First-principles data

| compound | system | functional | remark | final-state term of ΔEB(O 1s) relative to the same atom in the defect-free model [eV] |
|---|---|---|---|---|
| HfO2/SiO2 on Si(110) | O atom (bonded to 3 Hf at 2.01 to 2.21 Å; 2.9 Å from the defect's centre; 2.9 Å into the amorphous HfO2 from the SiO2/HfO2 interface nearest the channel's upper face) at an O vacancy (charge 0; 3.5 Å into the amorphous HfO2 from the SiO2/HfO2 interface nearest the channel's upper face) in a stack | PBEsol ΔSCF on HSE06 geometries | atoms' shifts narrowly missed their lab check; one small model of the interface | -0.11 |